Compound & Symmetry & System & Theory & Remark & Surface energy [J/m2] & experimental value \\
\hline
NbScSi$_2$ (100) & No. 31 & 9.2 Å film & PET-OMAD-S+D3(BJ) (machine-learned potential) & - & 2.60 & - \\
scandium tantalate (001) & No. 12 & 19.5 Å film & PBEsol & - & 0.71 & - \\
L11 CuNi (10$\bar{1}$0) & - & 5.7 Å film & PBEsol & - & 2.30 & - \\
titanium monosilicide (010) & No. 65 & 16.8 Å film & r2SCAN+rVV10 & - & 1.43 & - \\
R-niobium pentoxide (100) & No. 12 & 6.5 Å film & PBE & - & 0.62 & - \\
antifluorite lithium oxide (111) & - & 10.7 Å film & PBE+D3 & doubtful: it includes the strain energy of another functional's geometry & 1.06 & - \\
TaNbC$_2$ (110) & No. 123 & 4.5 Å film & PET-MAD-S 1.6 (machine-learned potential) & - & 1.82 & - \\
silicon carbide (11$\bar{2}$0) & No. 166 & 4.6 Å film & non-SCC DFTB (tight binding) & - & 2.62 & SiC (phase not stated): mean surface energy 2.8 J/m² (ceramic) \\
CaF2 & Fm-3m & (111) surface, 6.4 Å film & LDA & doubtful: it includes the strain energy of another functional's geometry & 0.62 & surface energy 0.45 J/m² (single crystal, (111) face, low temperature, cleavage) \\
trigonal Te & P3121 & (0001) surface, 7.9 Å film & PBE & - & 0.52 & - \\
zinc-blende aluminum antimonide (110) & - & 19.8 Å film & PW91 & doubtful: it includes the strain energy of another functional's geometry & 0.56 & - \\
LiNO2 & Imm2 & (010) surface, 12.9 Å film & PBE & - & 0.23 & - \\
TiZrN$_2$ (110) & No. 123 & 8.9 Å film & PBEsol & doubtful: it includes the strain energy of another functional's geometry & 1.50 & - \\
FeSbAs (100) & No. 31 & 4.6 Å film & PBE & doubtful & 1.04 & - \\
MoSi2-type Au2Al & I4/mmm & (001) surface, 4.4 Å film & vdW-DF-cx & - & 1.63 & - \\
ZnCdS$_2$ (11$\bar{2}$0) & No. 156 & 7.9 Å film & WC & - & 0.42 & - \\